formula, symmetry, case, method, remark, result, experimental value
Sr2SbBr, I41/amd, "(100) surface, 9.7 Å film", HSE06, -, surface energy per unit area 0.33 J m-2, -
IrIn5, No. 51, "neutral vacant In site (Va_In) (site 1 of 4), 24-atom cell, In-rich", PBEsol, -, formation enthalpy 1.21 eV, -
Mg2CoRhSi, Pmc21, -, r²SCAN, -, mass density 5.295 g/cm³; mean nearest-neighbour distance 2.404 Å; lattice parameter a 4.264 Å; unit-cell parameter b 5.940 Å; unit-cell parameter c 5.908 Å; average distance d_avg from Co to the 3 nearest atoms 2.285 Å, -
Mg3ZrIr4, No. 123, "neutral antisite Mg on the Ir sublattice (Mg_Ir), 32-atom cell", GAM, -, electronic density of states near the Fermi level (within about 0.4 eV) 0.344 states/eV per atom, -
Y3Ni2Si2, No. 71, "(010) facet, 6.1 Å film", PBEsol, -, surface energy per unit area 1.62 J m-2, -
Sc4C2F, No. 166, -, HSE06, doubtful: it includes the strain energy of another functional's geometry, ΔE_f -1.26 eV per atom, -
BeHg6Te7, No. 146, "Ga substituting for Hg (Ga_Hg) (site 1 of 2), 1 in 12", SOGGA11, doubtful: it includes the strain energy of another functional's geometry, energy of substitution 0.47 eV, -
Cu2ZnBr4, No. 121, "(101) facet, 5.0 Å film", EV93, -, IP 4.96 eV, -
RbScTl2I6, No. 146, "neutral antisite Rb on the Tl sublattice (Rb_Tl) (site 1 of 2), 30-atom cell", DSH, -, calculated widest gap in the density of states around E_F 4.464 eV; calculated electronic gap between occupied and empty levels 4.464 eV, -
body-centered cubic elemental sodium, -, "(111) facet, 19.3 Å film", r²SCAN, -, surface energy per unit area 0.28 J m-2, Na (Im-3m): mean surface energy = 0.28 J/m²
TiNbGaC, No. 187, -, PBEsol, -, ΔE_f -0.76 eV per atom, -
Sn6S2SeTe3, No. 12, "(010) facet, 19.3 Å film", r²SCAN, -, work function Φ 4.13 eV, -
Sr2InNbO6, P21/c, "(010) surface, 8.6 Å film", PBEsol, -, IP 5.78 eV, -
Sn2Ge3C, No. 44, "(100) facet, 3.9 Å film", HISS, -, IP 5.13 eV, -
MnCr2TeO8, Cmmm, "(100) surface, 9.5 Å film", PBEsol, not the ground state, work function Φ 5.45 eV, -
Ca2PdCuAl4, Amm2, "neutral Pd vacancy, 32-atom cell, from the pure elements", AM05, doubtful: it includes the strain energy of another functional's geometry, formation enthalpy 2.80 eV, -